DFT results

Within DFT (r2SCAN), ε-NTi2 (space group P42/mnm) (evaluated at temperature T = 300 K) is found to have a 50% thermal conductivity accumulation frequency of 158 1/cm and a 90% thermal conductivity accumulation frequency of 234 1/cm.
Electron carriers in rhombohedral C2CaN2O2 (space group R3c) was studied in HSE06 + SOC, where its S (600 K, doping 1e+18 cm⁻³) equals -770 uV/K, its S (600 K, doping 1e+19 cm⁻³) equals -572 uV/K, its S (600 K, doping 1e+20 cm⁻³) equals -373 uV/K and its S (600 K, doping 1e+21 cm⁻³) equals -169 uV/K.
Within DFT (r2SCAN), α-H2NNa (remark: In frozen waves, with the same functional and other k-points, the mode nearest to the one at 20 cm⁻¹ lies at 4, so that frequency is doubtful) is found to have a percentage change in lattice constant a for a volume change of 1% of 0.62, a percent change in lattice parameter b per 1% change in volume of -0.12 and a linear strain along c (%) per 1% increase in volume of 0.51.
CdI2-type S2Si (evaluated at temperature T = 600 K) was studied in r2SCAN+rVV10, where its a-axis lattice thermal conductivity equals 16 W/mK, its b-direction phonon thermal conductivity k_ph equals 16 W/mK and its lattice thermal conductivity κ_l in the c direction equals 1.5 W/mK.
Electrons in MgPtAu2O4 (space group P2/m) was studied in r2SCAN + SOC (remark: The undoped crystal's own electrons and holes change the coefficient by 10 μV/K or more up to 10¹⁹ per cm³ at 300 K, up to 10²⁰ at 600 K and up to 10²⁰ at 900 K, and the second set's often at heavier doping and lower temperature too. Those values, of which some even have their sign reversed, hang on the gap, and on giving electrons and holes the same relaxation time. r2SCAN usually makes a gap too narrow. HSE06 gives these bands a gap of 0.75 eV), where its S (900 K, doping 1e+18 cm⁻³) equals 13 uV/K, its S (900 K, doping 1e+19 cm⁻³) equals -1 uV/K, its S (900 K, doping 1e+20 cm⁻³) equals -127 uV/K and its S (900 K, doping 1e+21 cm⁻³) equals -137 uV/K.
Within DFT (r2SCAN), rhombohedral F6PdZn (space group R-3) is found to have a specific heat at constant volume at 298 K of 0.571 kJ/(kg K).
Within DFT (r2SCAN), monoclinic FO3SeY (space group P21/c) (evaluated at temperature T = 600 K) is found to have a 100 × F_cubic/F_harmonic at classical thermal displacements of 21, a four-phonon scattering as a percentage of all scattering of heat-carrying phonons of 13 and a percent of lattice heat conduction due to interband phonon tunneling of 29.
Within DFT (r2SCAN), rhombohedral InRh3Se2Sn (space group R-3m) is found to have a one-dimensional rms displacement of Rh atoms at 298 K of 0.100 Å, a one-dimensional rms displacement of In atoms at 298 K of 0.089 Å, a one-dimensional rms displacement of Sn atoms at 298 K of 0.091 Å and a one-dimensional rms displacement of Se atoms at 298 K of 0.085 Å.
Within DFT (r2SCAN), monoclinic Al3O6Y (space group C2/c) (evaluated at temperature T = 300 K) is found to have an ω at 50% κ_ph accumulation (100 nm grains) of 109 1/cm and an ω at 90% κ_ph accumulation (100 nm grains) of 372 1/cm.
Within r2SCAN+U, triclinic La5Mo2O12 (space group P1) (evaluated at temperature T = 600 K) is found to have a κ_L of 2.4 W/mK, an isotopically pure κ_ph of 2.4 W/mK, a phonon thermal conductivity κ_ph in grains of size 100 nm of 2.0 W/mK, a thermal diffusivity α (lattice only) of 0.94 mm²/s, an isochoric heat capacity per unit volume of 2.52 MJ/(m³ K) and a heat-capacity-weighted mean anharmonic linewidth relative to frequency (%) of 6.2.
Within r2SCAN + SOC, holes in In2(C2O4)(SeO3)2·4H2O (space group P-1) is found to have a S (900 K, doping 1e+18 cm⁻³) of 743 uV/K, a S (900 K, doping 1e+19 cm⁻³) of 545 uV/K, a S (900 K, doping 1e+20 cm⁻³) of 346 uV/K and a S (900 K, doping 1e+21 cm⁻³) of 145 uV/K.
hexagonal CsGdS2 (space group P63/mmc) was studied in r2SCAN+rVV10, where its u_rms,∥c(Cs, 298 K) equals 0.112 Å, its root mean square atomic displacement (Cs, ⊥ c, 298 K) equals 0.126 Å, its u_rms,∥c(Gd, 298 K) equals 0.095 Å, its root mean square atomic displacement (Gd, ⊥ c, 298 K) equals 0.080 Å, its u_rms,∥c(S, 298 K) equals 0.095 Å and its root mean square atomic displacement (S, ⊥ c, 298 K) equals 0.091 Å.
orthorhombic AlCa2InS5 (space group Cmc21) was studied in DFT (r2SCAN), where its elastic stiffness C44 equals 26.7 GPa, its elastic stiffness C55 equals 33.8 GPa and its elastic stiffness C66 equals 31.1 GPa.
rhombohedral CaIn4O8Sr (space group R3m) was studied in DFT (r2SCAN), where its vibrational Helmholtz energy A_vib at 50 K equals 56 meV per atom, its vibrational Helmholtz energy A_vib at 100 K equals 54 meV per atom, its vibrational Helmholtz energy A_vib at 200 K equals 43 meV per atom, its vibrational Helmholtz energy A_vib at 298 K equals 24 meV per atom, its vibrational Helmholtz energy A_vib at 600 K equals -72 meV per atom and its vibrational Helmholtz energy A_vib at 1000 K equals -257 meV per atom.
NiP2Se6 (space group C2) was studied in HSE06 + SOC, where its σ/τ (no doping, third principal direction, T = 300 K) equals 2.2e-05 ×10¹⁸ per Ω m s, its σ/τ (no doping, third principal direction, T = 600 K) equals 0.016 ×10¹⁸ per Ω m s and its σ/τ (no doping, third principal direction, T = 900 K) equals 0.21 ×10¹⁸ per Ω m s.
Within r2SCAN + SOC, holes in GaSe2 (space group P-1) (remark: The undoped crystal's own electrons and holes change the coefficient by 10 μV/K or more up to 10¹⁸ per cm³ at 600 K and up to 10¹⁹ at 900 K, and the second set's often at heavier doping and lower temperature too. Those values, of which some even have their sign reversed, hang on the gap, and on giving electrons and holes the same relaxation time. r2SCAN usually makes a gap too narrow. HSE06 gives these bands a gap of 1.34 eV) is found to have a S (600 K, doping 1e+18 cm⁻³) of 662 uV/K, a S (600 K, doping 1e+19 cm⁻³) of 540 uV/K, a S (600 K, doping 1e+20 cm⁻³) of 343 uV/K and a S (600 K, doping 1e+21 cm⁻³) of 148 uV/K.